Computed values

We ran HSE on the (C_Al–Zn_Al) defect complex in alpha-Al2O3 in R-3c (charge -1, spin 1/2, about C1 symmetry, nucleus: Al with 6 O at 1.76 to 2.22 Å, 3.21 Å from the atom with the most spin) (remark: the isotropic part lacks core polarization) and found that its principal ²⁷Al hyperfine coupling of smallest magnitude is 11.1 MHz, its ²⁷Al principal hyperfine constant A_ii (middle in magnitude) is 11.3 MHz and its ²⁷Al principal hyperfine constant A_ii (largest in magnitude) is 15.1 MHz.
We ran HSE on Zr on Al's site next to interstitial N in wurtzite AlN in P63mc (charge +1, spin 1/2, about C1 symmetry, nucleus: Al with 4 N at 1.86 to 1.91 Å, 2.42 Å from the atom with the most spin) (remark: the isotropic part lacks core polarization) and found that its principal ²⁷Al hyperfine coupling of smallest magnitude is 31.5 MHz, its ²⁷Al principal hyperfine constant A_ii (middle in magnitude) is 32.1 MHz and its ²⁷Al principal hyperfine constant A_ii (largest in magnitude) is 48.3 MHz.